When a neutral Se interstitial in NaSbSeTe in Pmn21 (32-atom cell, from the pure elements) is calculated with PET-OMAD-S+D3(BJ) (machine-learned potential), the E_f is 0.90 eV.
We ran GGA-PBEsol on the CoNi2O3 (10-10) surface in P-3m1 (5.0 Å thick film) and found that its mean distance to the closest neighbouring atom is 1.817 Å, its vertical distance between the film's topmost and bottommost nuclei is 5.538 Å and its closest atom–atom distance is 1.791 Å.
When cubic perovskite BaMoO3 in Pm-3m is calculated with DFT-LDA, the D(E) averaged from about 0.4 eV below to about 0.4 eV above E_F is 0.374 states/eV per atom.
We ran WC on Al2As4GaIn3P2 in C2 (remark: doubtful: it includes the strain energy of another functional's geometry) and found that its formation enthalpy is -0.30 eV atom⁻¹.
When ordered Cd0.5Hg0.5SbS2Cl in Pmn2_1 is calculated with LAK, the orientationally averaged effective hole mass (harmonic average) is 1.280 m₀.
When the beta-trisilicon tetranitride (0001) surface (5.8 Å thick film) is calculated with GGA-PBEsol, the surface energy γ is 2.80 J/m2. In experiments on Si3N4 (phase not stated), the mean surface energy is 1.8 J/m² (powder, clean, not oxidised).
When the (001) face of Cu (copper) (16.3 Å thick film) is calculated with rVV10 (remark: doubtful: it includes the strain energy of another functional's geometry), the surface energy γ is 1.63 J/m2. In experiments on Cu (Fm-3m), the mean surface energy is 1.72 J/m² (polycrystal).
We ran GGA-PBE on HfN4Si2 in Pm (remark: doubtful: it includes the strain energy of another functional's geometry) and found that its formation enthalpy is -1.21 eV atom⁻¹.
When ordered Sr3Al0.5Ga0.5N3 in P-6 is calculated with PBE+D3(BJ), the orientationally averaged effective hole mass (harmonic average) is 1.453 m₀.
We ran vdW-DF-C09 on the (010) surface of AgAl3 in R-3m (7.2 Å film) and found that its D(E) averaged from about 0.2 eV below to about 0.2 eV above E_F is 0.300 states/eV per atom.
When ordered CdSe0.625Te0.375 in Cm is calculated with HSE, the computed largest gap near E_F is 1.111 eV and the computed HOMO-LUMO gap is 1.111 eV.
We ran HSE06@PBE on the CuPt-ordered Ga0.5Al0.5As (11-20) surface (4.0 Å thick film) and found that its IP is 5.82 eV.